At the PET-OMat-S+D3(BJ) (machine-learned potential) level, GaAlS3 (C2/m) shows a formation energy of -1.0 eV/atom.
At the rSCAN level, zinc-blende SiGe (F-43m) (remark: doubtful: it includes the strain energy of another functional's geometry) shows a formation energy of 0.0 eV/atom.
At the PET-MAD-S 1.6 (machine-learned potential) level, monoclinic In5AlN4As2 (Cm, monoclinic) shows a formation energy of -0.2 eV/atom.
According to PBEsol, rhombohedral Na2Li4InSb (R-3m, rhombohedral) has a formation energy of -0.4 eV/atom.
At the r²SCAN level, tetragonal Ag2HgSiTe4 (I-42m, tetragonal) shows a formation energy of -0.1 eV/atom.
At the PBEsol level, Ga3P2As (Imm2) shows a formation energy of -0.4 eV/atom.
According to PBEsol, cubic ordered Ba0.75Sr0.25Cl2 (Pm-3m, cubic) has a formation energy of -2.6 eV/atom.
According to PBEsol, TiTaC2 (P4/mmm) has a formation energy of -0.8 eV/atom.
At the PET-MAD-S 1.6+D3(BJ) (machine-learned potential) level, HfTiBr8 (P2) shows a formation energy of -1.7 eV/atom.
According to PBEsol, HfTiTa2O8 (I4/mmm) has a formation energy of -2.9 eV/atom.
According to PBE, tetragonal Pb2SnHfO6 (P4mm, tetragonal) has a formation energy of -2.0 eV/atom.
According to optB86b-vdW, orthorhombic W3GeSi5 (Fmm2, orthorhombic) (remark: doubtful: it includes the strain energy of another functional's geometry) has a formation energy of -0.2 eV/atom.
According to rVV10, KZnBi (P4/nmm) (remark: doubtful: it includes the strain energy of another functional's geometry) has a formation energy of -0.3 eV/atom.
At the PBEsol level, ZnCdGa4O8 (F-43m) shows a formation energy of -1.8 eV/atom.
At the PBE level, WC-type NbN (P-6m2) (remark: doubtful: it includes the strain energy of another functional's geometry) shows a formation energy of -1.2 eV/atom. In experiments on NbN (ε, hexagonal, P63/mmc), the formation enthalpy is -234 kJ/mol.
At the r2SCAN+D3(BJ) level, an atomically thin sheet of monoclinic ZrSnS4 (P2/m, monoclinic) (layer number N = 1) shows a formation energy of -1.1 eV/atom.
According to PET-OMat-S+D3(BJ) (machine-learned potential), a sheet of AgGaBr4 (C2/m) (1 layer) has a formation energy of -0.8 eV/atom.
According to PBE+D3(BJ), tetragonal CuAgAl2Se4 (I-4, tetragonal) has a formation energy of -0.5 eV/atom.
According to MACE-MPA-0 (machine-learned potential), AgAuCd2Sb2 (R3m) has a formation energy of -0.1 eV/atom.
According to PET-OMat-S (machine-learned potential), Ga6As3PN2 (P1) has a formation energy of -0.3 eV/atom.
According to PBE+D3(BJ), GaAlIn2O6 (Cm) (remark: doubtful: it includes the strain energy of another functional's geometry) has a formation energy of -1.9 eV/atom.
According to WC, CoCu (P-6m2) (remark: doubtful: it includes the strain energy of another functional's geometry) has a formation energy of 0.2 eV/atom.
According to PET-MAD-S 1.6 (machine-learned potential), FeB-type titanium monoboride has a formation energy of -0.9 eV/atom. As measured, it has a formation enthalpy of -160 kJ/mol (298 K).
According to PBE, β-Sn3N4 (P63/m) has a formation energy of 0.3 eV/atom.
At the revTPSS level, tetragonal Pb2ZrNbO6 (P4/m, tetragonal) (remark: doubtful: it includes the strain energy of another functional's geometry) shows a formation energy of -2.2 eV/atom.
At the PBE level, rhombohedral Ti2CO (R-3m, rhombohedral) (remark: doubtful: it includes the strain energy of another functional's geometry) shows a formation energy of -1.9 eV/atom.
According to PBE+D3(BJ), monoclinic BiSbN2F2 (C2/c, monoclinic) has a formation energy of -0.7 eV/atom.
At the PBEsol level, InGaPAs (Cm) shows a formation energy of -0.2 eV/atom.
According to PBE, monoclinic MgZnCd8Se10 (Pm, monoclinic) has a formation energy of -0.7 eV/atom.
According to MACE-MPA-0+D3(BJ) (machine-learned potential), monoclinic Ga3Te2Se (Cm, monoclinic) has a formation energy of -0.4 eV/atom.
At the PBE level, Sc2Cd2InGaC4 (I-42m) shows a formation energy of 0.7 eV/atom.
According to PBE, rhombohedral potassium lutetium sulfide (KLuS2) (R-3m, rhombohedral) has a formation energy of -1.8 eV/atom.